Simulation summary

Within LDA, the (100) surface plane of IrAu2Zn5 (space group I4/mmm) (8.0-Å-thick slab) (remark: doubtful: the cells may differ in a second way, such as a distortion that only some of them made, so their differences needn't come from the stated change) is found to have a work function of 3.84 eV.
Cd2Zn3S4Se (space group Imm2) was studied in HSE06, where its calculated min. direct gap equals 2.291 eV.
Within r2SCAN+D4, neutral V_In (site 1 of 4) in In2GaP2As (space group Pm) (24-atom cell, μ_i = μ_i(pure element)) (remark: doubtful) is found to have a formation enthalpy of 4.37 eV.
Te substituting for I in RbSr2O6I (space group R-3) (1 in 4) was studied in r²SCAN, where its net spin magnetisation per cell equals 1 μB and its maximum atom-resolved spin moment equals 0.156 μB.
ordered Ba0.5Sr0.5Rh3Zn2 (space group P6/mmm) was studied in BEEF-vdW, where its density of states N(E) averaged over approximately E_F ± 0.4 eV equals 1.170 states/eV per atom, its Γ-point frequency of the computational cell's topmost phonon branch equals 263.3 cm-1 and its ΔH_mix relative to SrRh3Zn2 (P6/mmm) and BaRh3Zn2 (P6/mmm) equals 3.120 meV per atom.
Neutral Y_i in YPdGa2Al4 (space group P4/mmm) (32-atom cell, μ_i = μ_i(pure element)) was studied in MACE-MPA-0 (machine-learned potential), where its formation enthalpy equals 1.82 eV.
Al_Ni in ZrNi2Si2 (space group I4/mmm) (sublattice concentration 1/10) was studied in MACE-MPA-0 (machine-learned potential), where its ΔE_sub equals 1.00 eV.
The (100) surface of PtAuCuIn (space group I-4m2) (9.9 Å film) was studied in PBEsol, where its work function equals 4.58 eV.
Within MVS, the (010) surface of Sc6IrAg5 (space group Cmmm) (21.4 Å film) is found to have a density of states N(E) averaged over approximately E_F ± 0.2 eV of 0.763 states/eV per atom.
CaRhSiN (space group P4/nmm) was studied in optPBE-vdW, where its density of states N(E) averaged over approximately E_F ± 0.4 eV equals 0.183 states/eV per atom.
The (110) surface of Mg3Y2 (space group P4/mmm) (5.3 Å film) was studied in HSEsol (remark: doubtful: it includes the strain energy of another functional's geometry), where its surface energy σ equals 0.95 J m⁻².
Within N12, YPd2Zn5 (space group C2/m) is found to have a calculated E_gap of 0.00 eV.
Within HSEsol, C_N (next to 3 Ta and 3 W) in TaW3N4 (space group P-6m2) (sublattice concentration 1/16) (remark: doubtful: the cell isn't fully relaxed) is found to have a density of states N(E) averaged over approximately E_F ± 0.4 eV of 0.349 states/eV per atom.
The (110) surface plane of CuBO2 (space group I-42d) (9.1-Å-thick slab) was studied in HSE06, where its average nearest-neighbor distance equals 1.586 Å, its film thickness measured between the outermost atomic centers equals 8.464 Å and its shortest interatomic contact equals 1.329 Å.
Within LDA, Sr2CaGa2P4 (space group P1) is found to have an orientationally averaged effective hole mass (harmonic average) of 0.292 m₀.
Within LDA, the (001) surface plane of YNiAl3 (space group Pnma) (21.1-Å-thick slab) (remark: doubtful: it includes the strain energy of another functional's geometry) is found to have a surface energy σ of 1.94 J m⁻².
The (001) surface of AuCu2 (space group I41/amd) (11.5 Å film) was studied in r²SCAN, where its surface energy σ equals 1.16 J m⁻².
Ni_Ir in Hf2TaIr (space group P4/mmm) (sublattice concentration 1/8) was studied in r²SCAN, where its lattice parameter a equals 3.258 Å, its unit cell dimension c equals 6.960 Å, its ⟨d_NN⟩ (dopant site, 8-fold coordination) equals 2.802 Å and its relative change in mean atomic volume equals -0.408 %.
The (010) surface plane of MgCd2STe2 (space group Cm) (4.4-Å-thick slab) was studied in HSE06, where its calculated E_gap equals 3.26 eV.
Li2PbS2Se (space group Cmc2_1) was studied in PET-OMAD-S (machine-learned potential), where its Hill shear modulus equals 12.37 GPa, its Young's modulus (Voigt–Reuss–Hill average) equals 32.53 GPa, its Γ-point frequency of the computational cell's topmost phonon branch equals 383.8 cm-1, its Poisson's ratio (Hill) equals 0.315, its longitudinal sound speed in the polycrystalline material equals 3.278 km/s and its transverse sound velocity v_t of the polycrystalline aggregate equals 1.704 km/s.
Within r²SCAN, Ba_La in La2BiS (space group R-3m) (sublattice concentration 1/14) is found to have a density of states N(E) averaged over approximately E_F ± 0.4 eV of 0.436 states/eV per atom.
The (110) surface plane of AgCu9 (space group P4/mmm) (5.5-Å-thick slab) was studied in r²SCAN, where its work function equals 4.62 eV.
Within PBEsol, Ca2LaRh (space group Cmcm) is found to have a Θ_D (elastic) of 210.8 K.
Within PBEsol, the (001) surface of MgFeF4 (space group C2/c) (7.1 Å film) is found to have an ionisation energy of 4.58 eV.